Simulation summary

Mg<sub>5</sub>S<sub>4</sub>Se (#139) (gap: own, wavelength: 2000, height: 400) was studied in r2SCAN with the gap of HSE06, with independent particles, where its highest principal refractive index n<sub>max</sub> (2000 nm) equals 2.27.